Relaxed structures from a DFT study of an adlayer of C2H5 on Al-terminated Ni2Al3(10-11)

They can include metastable forms and reference structures, such as a clean host or a free molecule. Learned potentials proposed many of the starting structures, and made any amorphous part.

A slab (Al60C8H20Ni30), relaxed in rev-vdW-DF2 with the first 50 atoms held:
118
Lattice="11.7163 0 0 -5.5533 10.3166 0 0 0 25" pbc="T T F"
Al 5.361 1.13 6
Al 1.908 3.193 6
Al -1.546 5.256 6
Al 6.716 7.32 6
Al 3.262 9.383 6
Al 2.685 0.572 6.107
Al 8.154 1.882 6.054
Al -0.769 2.635 6.107
Al 4.7 3.946 6.054
Al 7.493 4.698 6.107
Al 1.246 6.009 6.054
Al 4.039 6.762 6.107
Al -2.208 8.072 6.054
Al 0.585 8.825 6.107
Al 6.055 10.136 6.054
Ni 9.837 0.777 7.418
Ni 6.383 2.841 7.418
Ni 2.929 4.904 7.418
Ni -0.524 6.967 7.418
Ni -3.978 9.031 7.418
Ni 7.162 0.221 7.528
Ni 3.708 2.284 7.528
Ni 0.254 4.348 7.528
Ni -3.2 6.411 7.528
Ni 5.063 8.474 7.528
Al 2.598 0.427 8.839
Al -0.856 2.49 8.839
Al 7.407 4.553 8.839
Al 3.953 6.617 8.839
Al 0.499 8.68 8.839
Al 5.391 1.179 8.892
Al 8.184 1.932 8.946
Al 1.937 3.243 8.892
Al 4.73 3.995 8.946
Al -1.517 5.306 8.892
Al 1.276 6.059 8.946
Al 6.746 7.369 8.892
Al -2.178 8.122 8.946
Al 3.292 9.433 8.892
Al 6.085 10.185 8.946
Ni 7.074 0.074 10.257
Ni 3.62 2.138 10.257
Ni 0.166 4.201 10.257
Ni -3.287 6.264 10.257
Ni 4.975 8.328 10.257
Ni 0.945 1.582 10.366
Ni 9.207 3.645 10.366
Ni 5.753 5.708 10.366
Ni 2.299 7.771 10.366
Ni -1.155 9.835 10.366
Al 8.123 1.806 11.629
Al 4.666 3.873 11.635
Al 1.197 5.945 11.634
Al -2.258 8.009 11.629
Al 6.018 10.073 11.615
Al 5.434 1.243 11.707
Al 1.978 3.309 11.713
Al -1.483 5.373 11.71
Al 3.974 6.653 11.721
Al 6.759 7.426 11.741
Al 3.335 9.472 11.739
Al 2.646 0.51 11.805
Al -0.804 2.571 11.804
Al 7.462 4.627 11.79
Al 0.538 8.764 11.792
Ni 9.88 0.849 13.203
Ni 0.816 1.366 13.245
Ni 6.427 2.927 13.195
Ni 9.086 3.424 13.249
Ni 2.985 4.996 13.219
Ni 5.653 5.492 13.235
Ni -0.466 7.043 13.196
Ni 2.157 7.578 13.239
Ni -3.934 9.102 13.207
Ni -1.29 9.624 13.254
Al 5.841 9.777 14.342
Al 5.327 1.108 14.351
Al 7.951 1.572 14.383
Al 1.886 3.155 14.36
Al 4.508 3.637 14.397
Al -1.538 5.204 14.354
Al 1.07 5.693 14.402
Al 6.751 7.254 14.41
Al -2.383 7.737 14.377
Al 3.188 9.384 14.407
Al 4.083 6.83 14.458
Al 2.601 0.45 14.749
Al -0.837 2.502 14.749
Al 7.452 4.568 14.737
Al 0.485 8.723 14.74
C -0.944 2.284 16.749
C 7.289 4.38 16.737
C 0.392 8.467 16.741
C 2.547 0.249 16.753
H 0.975 6.346 16.814
H 10.995 1.219 16.959
H 9.714 2.421 17.041
H 7.537 3.329 16.983
H 6.214 4.489 16.981
H -0.673 8.306 16.997
H -2.813 9.495 16.962
H 1.505 0.425 17.078
H 2.312 7.478 17.125
H 0.679 9.41 17.237
H 4.557 0.945 17.287
H 1.018 3.062 17.342
C 1.233 7.317 17.293
H 3.309 2.19 17.427
H -2.519 5.242 17.382
H 7.845 6.38 17.434
H -0.29 4.247 17.464
C 3.504 1.115 17.576
C -0.048 3.181 17.607
C 8.12 5.326 17.608
H 1.088 7.156 18.375
H 3.431 0.912 18.658
H -0.141 2.963 18.684
H 7.997 5.124 18.686

A slab (Al60C8H20Ni30), relaxed in rev-vdW-DF2 with the first 50 atoms held:
118
Lattice="11.7163 0 0 -5.5533 10.3166 0 0 0 25" pbc="T T F"
Al 5.361 1.13 6
Al 1.908 3.193 6
Al -1.546 5.256 6
Al 6.716 7.32 6
Al 3.262 9.383 6
Al 2.685 0.572 6.107
Al 8.154 1.882 6.054
Al -0.769 2.635 6.107
Al 4.7 3.946 6.054
Al 7.493 4.698 6.107
Al 1.246 6.009 6.054
Al 4.039 6.762 6.107
Al -2.208 8.072 6.054
Al 0.585 8.825 6.107
Al 6.055 10.136 6.054
Ni 9.837 0.777 7.418
Ni 6.383 2.841 7.418
Ni 2.929 4.904 7.418
Ni -0.524 6.967 7.418
Ni -3.978 9.031 7.418
Ni 7.162 0.221 7.528
Ni 3.708 2.284 7.528
Ni 0.254 4.348 7.528
Ni -3.2 6.411 7.528
Ni 5.063 8.474 7.528
Al 2.598 0.427 8.839
Al -0.856 2.49 8.839
Al 7.407 4.553 8.839
Al 3.953 6.617 8.839
Al 0.499 8.68 8.839
Al 5.391 1.179 8.892
Al 8.184 1.932 8.946
Al 1.937 3.243 8.892
Al 4.73 3.995 8.946
Al -1.517 5.306 8.892
Al 1.276 6.059 8.946
Al 6.746 7.369 8.892
Al -2.178 8.122 8.946
Al 3.292 9.433 8.892
Al 6.085 10.185 8.946
Ni 7.074 0.074 10.257
Ni 3.62 2.138 10.257
Ni 0.166 4.201 10.257
Ni -3.287 6.264 10.257
Ni 4.975 8.328 10.257
Ni 0.945 1.582 10.366
Ni 9.207 3.645 10.366
Ni 5.753 5.708 10.366
Ni 2.299 7.771 10.366
Ni -1.155 9.835 10.366
Al 8.123 1.807 11.63
Al 4.666 3.872 11.635
Al 1.198 5.944 11.635
Al -2.259 8.009 11.63
Al 6.017 10.073 11.615
Al 5.434 1.242 11.708
Al 1.977 3.309 11.715
Al -1.482 5.374 11.708
Al 3.973 6.651 11.718
Al 6.759 7.426 11.741
Al 3.335 9.471 11.741
Al 2.645 0.51 11.804
Al -0.805 2.571 11.804
Al 7.462 4.627 11.791
Al 0.537 8.764 11.791
Ni 9.879 0.85 13.205
Ni 0.815 1.365 13.244
Ni 6.423 2.928 13.197
Ni 2.985 4.997 13.22
Ni 5.653 5.491 13.239
Ni -0.466 7.044 13.197
Ni 2.155 7.58 13.239
Ni -3.934 9.102 13.204
Ni 9.085 3.425 13.251
Ni -1.29 9.624 13.251
Al 5.839 9.775 14.341
Al 5.317 1.112 14.352
Al 7.945 1.571 14.381
Al 1.885 3.155 14.362
Al 4.505 3.64 14.402
Al -1.542 5.209 14.351
Al 1.07 5.692 14.402
Al 4.083 6.836 14.449
Al 6.754 7.254 14.409
Al -2.383 7.741 14.381
Al 3.186 9.385 14.409
Al 2.599 0.45 14.748
Al -0.836 2.502 14.748
Al 7.455 4.564 14.739
Al 0.485 8.728 14.739
C 2.514 0.228 16.747
C -0.993 2.323 16.747
C 7.281 4.361 16.741
C 0.388 8.48 16.741
H 5.134 3.894 16.832
H 0.988 6.366 16.832
H 1.444 0.238 17.033
H -0.474 1.389 17.035
H 9.653 2.139 16.965
H 7.627 3.34 16.991
H -0.676 8.303 16.991
H -2.692 9.516 16.966
H 5.517 5.607 17.128
H 2.318 7.511 17.128
H 7.993 5.047 17.233
H 0.657 9.431 17.233
C 5.876 4.578 17.301
C 1.241 7.343 17.302
H 4.368 1.22 17.363
H 2.941 2.263 17.437
H 0.59 3.671 17.438
H -1.007 4.428 17.359
C 3.29 1.229 17.606
C -0.485 3.485 17.605
H 5.809 4.383 18.385
H 1.1 7.192 18.385
H 3.197 1.021 18.685
H -0.627 3.306 18.684

A slab (Al60C8H20Ni30), relaxed in rev-vdW-DF2 with the first 50 atoms held:
118
Lattice="11.7163 0 0 -5.5533 10.3166 0 0 0 25" pbc="T T F"
Al 5.361 1.13 6
Al 1.908 3.193 6
Al -1.546 5.256 6
Al 6.716 7.32 6
Al 3.262 9.383 6
Al 2.685 0.572 6.107
Al 8.154 1.882 6.054
Al -0.769 2.635 6.107
Al 4.7 3.946 6.054
Al 7.493 4.698 6.107
Al 1.246 6.009 6.054
Al 4.039 6.762 6.107
Al -2.208 8.072 6.054
Al 0.585 8.825 6.107
Al 6.055 10.136 6.054
Ni 9.837 0.777 7.418
Ni 6.383 2.841 7.418
Ni 2.929 4.904 7.418
Ni -0.524 6.967 7.418
Ni -3.978 9.031 7.418
Ni 7.162 0.221 7.528
Ni 3.708 2.284 7.528
Ni 0.254 4.348 7.528
Ni -3.2 6.411 7.528
Ni 5.063 8.474 7.528
Al 2.598 0.427 8.839
Al -0.856 2.49 8.839
Al 7.407 4.553 8.839
Al 3.953 6.617 8.839
Al 0.499 8.68 8.839
Al 5.391 1.179 8.892
Al 8.184 1.932 8.946
Al 1.937 3.243 8.892
Al 4.73 3.995 8.946
Al -1.517 5.306 8.892
Al 1.276 6.059 8.946
Al 6.746 7.369 8.892
Al -2.178 8.122 8.946
Al 3.292 9.433 8.892
Al 6.085 10.185 8.946
Ni 7.074 0.074 10.257
Ni 3.62 2.138 10.257
Ni 0.166 4.201 10.257
Ni -3.287 6.264 10.257
Ni 4.975 8.328 10.257
Ni 0.945 1.582 10.366
Ni 9.207 3.645 10.366
Ni 5.753 5.708 10.366
Ni 2.299 7.771 10.366
Ni -1.155 9.835 10.366
Al 8.123 1.806 11.629
Al 4.666 3.873 11.634
Al 1.197 5.945 11.634
Al -2.258 8.009 11.629
Al 6.018 10.073 11.615
Al 5.434 1.243 11.707
Al 1.978 3.309 11.713
Al -1.484 5.372 11.71
Al 3.974 6.653 11.721
Al 6.759 7.426 11.741
Al 3.335 9.472 11.739
Al 2.645 0.51 11.805
Al -0.804 2.571 11.804
Al 7.462 4.627 11.79
Al 0.537 8.764 11.793
Ni 9.88 0.849 13.203
Ni 0.816 1.365 13.246
Ni 6.426 2.927 13.195
Ni 9.085 3.424 13.25
Ni 2.984 4.996 13.219
Ni 5.652 5.492 13.235
Ni -0.466 7.042 13.197
Ni 2.157 7.578 13.239
Ni -3.934 9.101 13.207
Ni -1.29 9.623 13.254
Al 5.841 9.777 14.342
Al 5.327 1.108 14.351
Al 7.951 1.572 14.383
Al 1.886 3.155 14.361
Al 4.507 3.637 14.397
Al -1.539 5.204 14.355
Al 1.07 5.693 14.402
Al 6.75 7.254 14.41
Al -2.384 7.736 14.377
Al 3.187 9.384 14.406
Al 4.082 6.83 14.458
Al 2.601 0.448 14.749
Al 7.451 4.568 14.737
Al 0.486 8.723 14.741
Al -0.837 2.502 14.75
C -0.944 2.277 16.749
C 7.28 4.38 16.737
C 0.4 8.467 16.742
C 2.547 0.24 16.752
H 0.975 6.344 16.814
H 10.992 1.211 16.955
H 9.714 2.417 17.043
H 7.528 3.33 16.985
H 6.203 4.488 16.975
H -0.665 8.31 17.003
H -2.814 9.485 16.958
H 1.505 0.416 17.078
H 2.318 7.471 17.115
H 0.693 9.41 17.235
H 4.558 0.929 17.291
H 1.02 3.051 17.341
C 1.24 7.315 17.29
H 3.314 2.178 17.431
H -2.534 5.247 17.392
H 7.828 6.383 17.436
H -0.286 4.235 17.477
C 3.505 1.103 17.579
C -0.044 3.168 17.61
C 8.103 5.329 17.612
H 1.101 7.156 18.373
H 3.429 0.898 18.66
H -0.133 2.942 18.687
H 7.973 5.128 18.688

A slab (Al60C8H20Ni30), relaxed in rev-vdW-DF2 with the first 50 atoms held:
118
Lattice="11.7163 0 0 -5.5533 10.3166 0 0 0 25" pbc="T T F"
Al 5.361 1.13 6
Al 1.908 3.193 6
Al -1.546 5.256 6
Al 6.716 7.32 6
Al 3.262 9.383 6
Al 2.685 0.572 6.107
Al 8.154 1.882 6.054
Al -0.769 2.635 6.107
Al 4.7 3.946 6.054
Al 7.493 4.698 6.107
Al 1.246 6.009 6.054
Al 4.039 6.762 6.107
Al -2.208 8.072 6.054
Al 0.585 8.825 6.107
Al 6.055 10.136 6.054
Ni 9.837 0.777 7.418
Ni 6.383 2.841 7.418
Ni 2.929 4.904 7.418
Ni -0.524 6.967 7.418
Ni -3.978 9.031 7.418
Ni 7.162 0.221 7.528
Ni 3.708 2.284 7.528
Ni 0.254 4.348 7.528
Ni -3.2 6.411 7.528
Ni 5.063 8.474 7.528
Al 2.598 0.427 8.839
Al -0.856 2.49 8.839
Al 7.407 4.553 8.839
Al 3.953 6.617 8.839
Al 0.499 8.68 8.839
Al 5.391 1.179 8.892
Al 8.184 1.932 8.946
Al 1.937 3.243 8.892
Al 4.73 3.995 8.946
Al -1.517 5.306 8.892
Al 1.276 6.059 8.946
Al 6.746 7.369 8.892
Al -2.178 8.122 8.946
Al 3.292 9.433 8.892
Al 6.085 10.185 8.946
Ni 7.074 0.074 10.257
Ni 3.62 2.138 10.257
Ni 0.166 4.201 10.257
Ni -3.287 6.264 10.257
Ni 4.975 8.328 10.257
Ni 0.945 1.582 10.366
Ni 9.207 3.645 10.366
Ni 5.753 5.708 10.366
Ni 2.299 7.771 10.366
Ni -1.155 9.835 10.366
Al 8.117 1.819 11.615
Al 4.669 3.871 11.63
Al 1.212 5.936 11.635
Al -2.256 8.007 11.635
Al 6.004 10.072 11.63
Al 5.434 1.218 11.741
Al 1.98 3.305 11.708
Al -1.477 5.373 11.714
Al 6.78 7.437 11.708
Al 0.519 8.714 11.718
Al 3.305 9.489 11.741
Al 2.637 0.511 11.791
Al -0.809 2.573 11.804
Al 7.458 4.634 11.804
Al 4.009 6.69 11.791
Ni 9.881 0.849 13.205
Ni 6.426 2.913 13.204
Ni 9.078 3.428 13.244
Ni 2.969 4.991 13.197
Ni -0.469 7.06 13.219
Ni 2.2 7.554 13.239
Ni -3.92 9.107 13.197
Ni -1.299 9.644 13.239
Ni 0.809 1.371 13.252
Ni 5.632 5.489 13.251
Al 7.939 1.522 14.341
Al 5.286 1.132 14.409
Al 1.863 3.175 14.352
Al 4.492 3.634 14.381
Al -1.569 5.218 14.362
Al 1.051 5.704 14.402
Al 6.721 7.272 14.352
Al -2.383 7.756 14.402
Al 0.63 8.899 14.449
Al 3.3 9.317 14.409
Al 5.88 9.804 14.381
Al 2.585 0.475 14.739
Al -0.855 2.514 14.748
Al 7.427 4.565 14.747
Al 4.001 6.628 14.739
C 2.489 0.228 16.741
C -0.94 2.295 16.748
C 7.273 4.384 16.747
C 3.83 6.424 16.741
H 1.681 5.969 16.835
H -2.458 8.433 16.834
H 1.426 0.05 16.993
H -0.597 1.265 16.968
H 9.707 2.311 17.034
H 7.777 3.44 17.029
H 6.201 4.218 16.968
H 4.171 5.401 16.99
H 2.073 7.679 17.131
H -1.131 9.582 17.127
H 2.757 1.18 17.232
H 4.546 7.106 17.232
C 2.427 6.648 17.304
C -2.207 9.411 17.302
H 0.919 3.28 17.361
H -0.504 4.329 17.434
H -2.835 5.704 17.433
H 7.295 6.485 17.369
C -0.158 3.294 17.604
C 7.804 5.534 17.606
H 2.361 6.452 18.388
H -2.346 9.261 18.387
H -0.251 3.088 18.683
H 7.668 5.352 18.685

A slab (Al60C10H25Ni30), relaxed in rev-vdW-DF2 with the first 50 atoms held:
125
Lattice="11.7163 0 0 -5.5533 10.3166 0 0 0 25" pbc="T T F"
Al 5.361 1.13 6
Al 1.908 3.193 6
Al -1.546 5.256 6
Al 6.716 7.32 6
Al 3.262 9.383 6
Al 2.685 0.572 6.107
Al 8.154 1.882 6.054
Al -0.769 2.635 6.107
Al 4.7 3.946 6.054
Al 7.493 4.698 6.107
Al 1.246 6.009 6.054
Al 4.039 6.762 6.107
Al -2.208 8.072 6.054
Al 0.585 8.825 6.107
Al 6.055 10.136 6.054
Ni 9.837 0.777 7.418
Ni 6.383 2.841 7.418
Ni 2.929 4.904 7.418
Ni -0.524 6.967 7.418
Ni -3.978 9.031 7.418
Ni 7.162 0.221 7.528
Ni 3.708 2.284 7.528
Ni 0.254 4.348 7.528
Ni -3.2 6.411 7.528
Ni 5.063 8.474 7.528
Al 2.598 0.427 8.839
Al -0.856 2.49 8.839
Al 7.407 4.553 8.839
Al 3.953 6.617 8.839
Al 0.499 8.68 8.839
Al 5.391 1.179 8.892
Al 8.184 1.932 8.946
Al 1.937 3.243 8.892
Al 4.73 3.995 8.946
Al -1.517 5.306 8.892
Al 1.276 6.059 8.946
Al 6.746 7.369 8.892
Al -2.178 8.122 8.946
Al 3.292 9.433 8.892
Al 6.085 10.185 8.946
Ni 7.074 0.074 10.257
Ni 3.62 2.138 10.257
Ni 0.166 4.201 10.257
Ni -3.287 6.264 10.257
Ni 4.975 8.328 10.257
Ni 0.945 1.582 10.366
Ni 9.207 3.645 10.366
Ni 5.753 5.708 10.366
Ni 2.299 7.771 10.366
Ni -1.155 9.835 10.366
Al 8.117 1.818 11.625
Al 4.663 3.881 11.625
Al 1.209 5.945 11.625
Al -2.245 8.008 11.625
Al 6.017 10.072 11.625
Al 5.429 1.244 11.709
Al 1.975 3.308 11.709
Al -1.478 5.371 11.709
Al 6.784 7.434 11.709
Al 3.33 9.498 11.709
Al 2.65 0.513 11.8
Al -0.804 2.576 11.8
Al 7.458 4.639 11.8
Al 4.004 6.703 11.8
Al 0.55 8.766 11.8
Ni 9.888 0.857 13.189
Ni 0.817 1.367 13.245
Ni 6.434 2.92 13.189
Ni 9.08 3.43 13.245
Ni 2.98 4.984 13.189
Ni 5.626 5.494 13.245
Ni -0.474 7.047 13.189
Ni 2.172 7.557 13.245
Ni -3.927 9.11 13.189
Ni -1.282 9.62 13.245
Al 5.349 1.089 14.354
Al 7.962 1.55 14.371
Al 1.895 3.152 14.354
Al 4.508 3.614 14.371
Al -1.558 5.215 14.354
Al 1.054 5.677 14.371
Al 6.704 7.279 14.354
Al -2.4 7.74 14.371
Al 3.25 9.342 14.354
Al 5.863 9.804 14.371
Al 2.614 0.45 14.74
Al -0.84 2.513 14.74
Al 7.423 4.576 14.74
Al 3.969 6.64 14.74
Al 0.515 8.703 14.74
C 2.553 0.232 16.742
C -0.903 2.296 16.742
C 7.361 4.359 16.742
C 3.908 6.424 16.742
C 0.453 8.486 16.742
H 10.984 1.218 16.941
H 7.531 3.282 16.942
H 4.079 5.347 16.942
H 0.624 7.409 16.942
H -2.83 9.472 16.941
H 1.515 0.426 17.073
H 9.775 2.488 17.072
H 6.324 4.554 17.073
H 2.87 6.617 17.073
H -0.585 8.679 17.073
H 4.578 0.887 17.268
H 1.122 2.95 17.27
H -2.329 5.013 17.268
H 5.933 7.079 17.267
H 2.477 9.142 17.269
H 6.806 0.089 17.437
H 3.354 2.151 17.437
H -0.103 4.214 17.438
H 8.164 6.277 17.437
H 4.709 8.343 17.435
C 3.531 1.071 17.57
C 0.075 3.134 17.571
C 8.341 5.197 17.569
C 4.887 7.263 17.569
C 1.431 9.325 17.57
H 3.464 0.854 18.649
H 8.274 4.98 18.649
H 4.82 7.047 18.648
H 1.363 9.109 18.65
H 0.007 2.918 18.65

A slab (Al60C10H25Ni30), relaxed in rev-vdW-DF2 with the first 50 atoms held:
125
Lattice="11.7163 0 0 -5.5533 10.3166 0 0 0 25" pbc="T T F"
Al 5.361 1.13 6
Al 1.908 3.193 6
Al -1.546 5.256 6
Al 6.716 7.32 6
Al 3.262 9.383 6
Al 2.685 0.572 6.107
Al 8.154 1.882 6.054
Al -0.769 2.635 6.107
Al 4.7 3.946 6.054
Al 7.493 4.698 6.107
Al 1.246 6.009 6.054
Al 4.039 6.762 6.107
Al -2.208 8.072 6.054
Al 0.585 8.825 6.107
Al 6.055 10.136 6.054
Ni 9.837 0.777 7.418
Ni 6.383 2.841 7.418
Ni 2.929 4.904 7.418
Ni -0.524 6.967 7.418
Ni -3.978 9.031 7.418
Ni 7.162 0.221 7.528
Ni 3.708 2.284 7.528
Ni 0.254 4.348 7.528
Ni -3.2 6.411 7.528
Ni 5.063 8.474 7.528
Al 2.598 0.427 8.839
Al -0.856 2.49 8.839
Al 7.407 4.553 8.839
Al 3.953 6.617 8.839
Al 0.499 8.68 8.839
Al 5.391 1.179 8.892
Al 8.184 1.932 8.946
Al 1.937 3.243 8.892
Al 4.73 3.995 8.946
Al -1.517 5.306 8.892
Al 1.276 6.059 8.946
Al 6.746 7.369 8.892
Al -2.178 8.122 8.946
Al 3.292 9.433 8.892
Al 6.085 10.185 8.946
Ni 7.074 0.074 10.257
Ni 3.62 2.138 10.257
Ni 0.166 4.201 10.257
Ni -3.287 6.264 10.257
Ni 4.975 8.328 10.257
Ni 0.945 1.582 10.366
Ni 9.207 3.645 10.366
Ni 5.753 5.708 10.366
Ni 2.299 7.771 10.366
Ni -1.155 9.835 10.366
Al 8.115 1.82 11.623
Al 4.662 3.884 11.627
Al 1.211 5.944 11.628
Al -2.244 8.008 11.625
Al 6.017 10.071 11.624
Al 5.431 1.245 11.708
Al 1.977 3.307 11.71
Al -1.477 5.373 11.707
Al 6.784 7.436 11.705
Al 3.331 9.5 11.702
Al 2.651 0.513 11.798
Al -0.802 2.579 11.8
Al 7.458 4.643 11.803
Al 4.004 6.703 11.806
Al 0.55 8.763 11.799
Ni 9.887 0.86 13.182
Ni 0.818 1.364 13.241
Ni 6.432 2.926 13.19
Ni 9.078 3.427 13.241
Ni 2.977 4.983 13.199
Ni -0.473 7.049 13.198
Ni -3.929 9.111 13.183
Ni -1.28 9.622 13.238
Ni 5.622 5.495 13.259
Ni 2.17 7.558 13.253
Al -1.565 5.214 14.348
Al 6.698 7.287 14.349
Al 3.252 9.349 14.343
Al 5.328 1.105 14.351
Al 7.951 1.547 14.367
Al 1.879 3.152 14.353
Al 4.502 3.618 14.377
Al 1.05 5.679 14.38
Al -2.402 7.744 14.37
Al 5.862 9.809 14.371
Al 2.615 0.446 14.738
Al -0.841 2.512 14.74
Al 7.429 4.582 14.743
Al 3.959 6.641 14.749
Al 0.516 8.722 14.733
C 2.502 0.175 16.731
C -0.985 2.27 16.734
C 7.349 4.407 16.749
C 0.518 8.7 16.75
C 3.914 6.582 16.765
H 9.683 1.982 16.944
H -0.384 1.379 17
H 7.992 3.549 17.025
H 6.319 4.089 16.998
H -2.527 9.541 16.953
H -4.113 10.295 16.973
H 4.175 4.419 17.078
H 2.492 4.95 17.136
H 0.738 6.534 17.058
H 4.913 6.886 17.123
H 3.227 7.378 17.107
H 1.533 8.99 17.076
H -0.142 9.514 17.101
H -0.929 7.109 17.176
H 7.11 6.507 17.341
H 4.111 1.489 17.433
H 2.512 2.243 17.449
H -1.173 4.353 17.386
C 3.519 5.248 17.405
H -2.94 5.929 17.415
C 0.115 7.379 17.408
H 0.476 3.723 17.473
C 3.042 1.292 17.628
C -0.583 3.451 17.62
C 7.73 5.628 17.59
H 3.574 5.275 18.507
H 0.211 7.404 18.508
H 2.941 1.057 18.701
H -0.722 3.24 18.694
H 7.617 5.445 18.672

A slab (Al60C10H25Ni30), relaxed in rev-vdW-DF2 with the first 50 atoms held:
125
Lattice="11.7163 0 0 -5.5533 10.3166 0 0 0 25" pbc="T T F"
Al 5.361 1.13 6
Al 1.908 3.193 6
Al -1.546 5.256 6
Al 6.716 7.32 6
Al 3.262 9.383 6
Al 2.685 0.572 6.107
Al 8.154 1.882 6.054
Al -0.769 2.635 6.107
Al 4.7 3.946 6.054
Al 7.493 4.698 6.107
Al 1.246 6.009 6.054
Al 4.039 6.762 6.107
Al -2.208 8.072 6.054
Al 0.585 8.825 6.107
Al 6.055 10.136 6.054
Ni 9.837 0.777 7.418
Ni 6.383 2.841 7.418
Ni 2.929 4.904 7.418
Ni -0.524 6.967 7.418
Ni -3.978 9.031 7.418
Ni 7.162 0.221 7.528
Ni 3.708 2.284 7.528
Ni 0.254 4.348 7.528
Ni -3.2 6.411 7.528
Ni 5.063 8.474 7.528
Al 2.598 0.427 8.839
Al -0.856 2.49 8.839
Al 7.407 4.553 8.839
Al 3.953 6.617 8.839
Al 0.499 8.68 8.839
Al 5.391 1.179 8.892
Al 8.184 1.932 8.946
Al 1.937 3.243 8.892
Al 4.73 3.995 8.946
Al -1.517 5.306 8.892
Al 1.276 6.059 8.946
Al 6.746 7.369 8.892
Al -2.178 8.122 8.946
Al 3.292 9.433 8.892
Al 6.085 10.185 8.946
Ni 7.074 0.074 10.257
Ni 3.62 2.138 10.257
Ni 0.166 4.201 10.257
Ni -3.287 6.264 10.257
Ni 4.975 8.328 10.257
Ni 0.945 1.582 10.366
Ni 9.207 3.645 10.366
Ni 5.753 5.708 10.366
Ni 2.299 7.771 10.366
Ni -1.155 9.835 10.366
Al 8.117 1.819 11.624
Al 4.661 3.883 11.623
Al 1.207 5.945 11.625
Al -2.246 8.009 11.627
Al 6.019 10.071 11.625
Al 5.431 1.247 11.703
Al 1.976 3.306 11.711
Al -1.478 5.372 11.709
Al 6.783 7.434 11.714
Al 3.33 9.499 11.704
Al 2.651 0.512 11.802
Al -0.803 2.578 11.801
Al 7.458 4.641 11.8
Al 4.003 6.703 11.799
Al 0.549 8.765 11.802
Ni 9.889 0.858 13.184
Ni 0.818 1.368 13.246
Ni 6.432 2.922 13.185
Ni 9.076 3.428 13.244
Ni 2.977 4.985 13.186
Ni 5.623 5.495 13.243
Ni -0.477 7.047 13.2
Ni 2.17 7.558 13.241
Ni -3.928 9.112 13.194
Ni -1.281 9.618 13.252
Al 5.345 1.096 14.344
Al 3.252 9.344 14.346
Al 7.959 1.548 14.37
Al 1.883 3.16 14.356
Al 4.501 3.615 14.366
Al -1.568 5.212 14.353
Al 1.052 5.679 14.373
Al 6.696 7.28 14.36
Al -2.406 7.74 14.376
Al 5.863 9.808 14.372
Al 2.62 0.457 14.743
Al -0.844 2.512 14.742
Al 7.417 4.577 14.741
Al 3.962 6.64 14.739
Al 0.52 8.705 14.742
C -0.963 2.261 16.738
C 7.284 4.353 16.738
C 3.809 6.444 16.737
C 2.575 0.282 16.75
C 0.535 8.662 16.759
H 10.987 1.196 16.933
H 9.69 2.38 17.024
H 7.521 3.293 16.955
H 6.217 4.471 17.01
H 4.141 5.417 16.985
H 2.729 6.463 16.98
H -2.673 9.559 16.979
H 1.516 0.351 17.067
H 0.188 6.526 17.138
H 1.593 8.655 17.078
H 0.132 9.628 17.111
H -1.287 7.497 17.152
H 4.493 1.197 17.299
H 3.125 2.306 17.395
H 0.983 3.055 17.357
H -2.496 5.148 17.378
H 7.908 6.331 17.442
H 5.641 7.446 17.404
C -0.218 7.511 17.43
H 4.212 8.488 17.418
H -0.339 4.219 17.493
C 3.424 1.259 17.57
C -0.084 3.154 17.618
C 8.148 5.267 17.609
C 4.556 7.456 17.61
H -0.173 7.564 18.532
H 3.352 1.071 18.654
H -0.181 2.915 18.69
H 8.023 5.066 18.686
H 4.426 7.26 18.687
